1. La2Au3Al4Ge (No. 115), -1% uniaxial strain along [100]: vdW-DF-cx near-Fermi-level density of states (DOS, window half-width ≈ 0.2 eV) 0.386 states/eV per atom
2. Co4Ga3Ge (No. 166), on the lattice of Co4Ga3Sn: r²SCAN near-Fermi-level density of states (DOS, window half-width ≈ 0.2 eV) 0.424 states/eV per atom, spin polarization near EF 14.40 %, modulus of rigidity (Hill average) 58.88 GPa, Young's modulus (Voigt–Reuss–Hill average) 152.8 GPa, stiffness matrix element C11 217.2 GPa, stiffness matrix element C12 92.16 GPa
3. IrPt5 (No. 12): HSE12 near-Fermi-level density of states (DOS, window half-width ≈ 0.2 eV) 0.819 states/eV per atom
4. Ta3Cd2 (No. 139): SCAN near-Fermi-level density of states (DOS, window half-width ≈ 0.2 eV) 0.455 states/eV per atom
5. WMo2ReS8, 2D form, +2% uniaxial strain along a shortest lattice vector, other dimensions held: r2SCAN+rVV10 near-Fermi-level density of states (DOS, window half-width ≈ 0.2 eV) 0.218 states/eV per atom
6. Lu2TeS (R-3m): GGA-PBEsol near-Fermi-level density of states (DOS, window half-width ≈ 0.2 eV) 0.349 states/eV per atom, ⟨vF⟩ 3.954 10⁵ m/s, modulus of rigidity (Hill average) 38.07 GPa, Young's modulus (Voigt–Reuss–Hill average) 99.69 GPa, stiffness matrix element C11 133.3 GPa, stiffness matrix element C12 59.40 GPa
7. FeCo4In5 (P4/mmm): GGA-PBEsol near-Fermi-level density of states (DOS, window half-width ≈ 0.2 eV) 0.835 states/eV per atom, spin polarization near EF -12.39 %, maximum site-projected spin moment 2.231 Bohr magnetons
8. Ba2GaBi2 (No. 36): EV93 near-Fermi-level density of states (DOS, window half-width ≈ 0.2 eV) 0.347 states/eV per atom